MgZnSe2 (magnesium zinc selenide) (space group Cm) was studied in DFT (PBEsol), where its mass per unit volume equals 4.240 g cm⁻³, its mean NN distance equals 2.475 Å, its cell length a equals 15.10 Å, its cell length b equals 4.085 Å, its c-axis lattice parameter equals 7.110 Å and its conventional unit cell angle β equals 117.8 degrees.

TaNbCN (space group Pmn21) was studied in DFT (PBE), where its mass per unit volume equals 11.07 g cm⁻³ and its mean NN distance equals 2.247 Å.